| Compound | Case | Theory | Remark | Electric quadrupole coupling constant C_Q of the O-17 nucleus [MHz] |
|---|---|---|---|---|
| amorphous InGaZnO4 cooled from the melt at 270 K/ps | O atom (bonded to 2 In, 1 Ga and 1 Zn at 1.91 to 2.30 Å), quenched structure 1, no defects | r2SCAN with semicore states | such values missed their lab check; a learned potential made the glass | -2.55 |